Compound & Space group & System & Theory & (0001) out-of-plane strain [%] \\
\hline
Au₃Cu₅Sb₈ & #164 & under biaxial strain of +2% in the (0001) plane & r2SCAN meta-GGA & -1.732 \\
BiSbSe₂Te & #160 & under biaxial strain of +0.75% in the (0001) plane & PBE+D3(BJ) & -0.876 \\
anti-CdI2-type Ti₂O & - & under biaxial strain of +0.5% in the (0001) plane & DFT (PBEsol) & -0.355 \\
ZrVWC₂ & #160 & under biaxial strain of +2.4% in the (0001) plane & DFT (PBEsol) & -1.627 \\
Ga₂AlAs₃ & #156 & under biaxial strain of +2.4% in the (0001) plane & DFT (PBEsol) & -1.181 \\
InGaAlSb₃ & #156 & under biaxial strain of -3.6% in the (0001) plane & DFT (PBEsol) & 2.070 \\
high quartz (SiO₂) & - & under biaxial strain of +1.5% in the (0001) plane & DFT (PBE) & -1.809 \\
ordered GaTe₀.₅Se₀.₅ & #160 & under biaxial strain of -1.5% in the (0001) plane & PBE+D3(BJ) & 1.055 \\
hexagonal BaTiO₃ & - & under biaxial strain of -1% in the (0001) plane & DFT (PBE) & 0.532 \\
ordered InTe₀.₅Se₀.₅ & #160 & under biaxial strain of -4.5% in the (0001) plane & PBE+D3(BJ) & 3.232 \\
In2Ga2SSe3 & P3m1 & +2% biaxial strain in the (0001) plane & r2SCAN+D3(BJ) & -1.493 \\
HfZrTiN₃ & #156 & under biaxial strain of -1.5% in the (0001) plane & DFT (PBEsol) & 1.328 \\
Sb₂FeGaO₆ & #146 & under biaxial strain of -3% in the (0001) plane & DFT (PBEsol) & 1.321 \\
Nb₂C & #164 & under biaxial strain of -1% in the (0001) plane & DFT (PBEsol) & 0.607 \\
8H-ZnS & P63mc & +1% biaxial strain in the (0001) plane & DFT (PBEsol) & -0.638 \\
TaMn₂ & #194 & under biaxial strain of +1.6% in the (0001) plane & DFT (PBEsol) & -1.402 \\
BaAlSiH & #156 & under biaxial strain of +1% in the (0001) plane & DFT (PBE) & -0.725 \\
Pb₃S₂Se & #164 & under biaxial strain of -1% in the (0001) plane & DFT (PBEsol) & 1.108 \\
ordered MoSe₁.₅Te₀.₅ & #156 & under biaxial strain of +1.5% in the (0001) plane & PBE+D3(BJ) & -0.619 \\
ordered Si₀.₅Ge₀.₂Sn₀.₃ & #160 & under biaxial strain of -4.5% in the (0001) plane & DFT (PBEsol) & 4.408 \\
Na₃TaNb₂O₉ & #164 & under biaxial strain of +1% in the (0001) plane & DFT (PBE) & -0.918 \\
MgCdZnO₃ & #156 & under biaxial strain of -0.5% in the (0001) plane & DFT (PBEsol) & 0.538 \\
TiMo₃N₄ & #164 & under biaxial strain of -1% in the (0001) plane & DFT-LDA & 0.529 \\
wurtzite BAs & - & under biaxial strain of +2.4% in the (0001) plane & DFT (PBEsol) & -0.323 \\
Pd₆SiGe₂ & #143 & under biaxial strain of +1.6% in the (0001) plane & DFT (PBE) & -2.994 \\
graphite (C) & #194 & under biaxial strain of -1% in the (0001) plane & rev-vdW-DF2 & -0.219 \\
Cs2YAsSe & P-6m2 & +1% biaxial strain in the (0001) plane & DFT-LDA & -0.641 \\
Ni₄AgCuSn₂ & #166 & under biaxial strain of +1.6% in the (0001) plane & DFT (PBE) & -1.123 \\
Cd2In3GaO8 & R-3m & +1.6% biaxial strain in the (0001) plane & DFT (PBE) & -1.328 \\
NaNdS₂ & #166 & under biaxial strain of +0.5% in the (0001) plane & DFT (PBE) & -0.402 \\
HfNb₂CN₂ & #156 & under biaxial strain of +1.5% in the (0001) plane & DFT-LDA & -1.322 \\
Rb₆AuCuO₂ & #187 & under biaxial strain of +1.2% in the (0001) plane & DFT (PBEsol) & -0.122 \\